Calculated properties

P4SO6 (P21/c) / PET-OMat-S+D3(BJ) (machine-learned potential) / cell volume per atom 16.1 Å^3/atom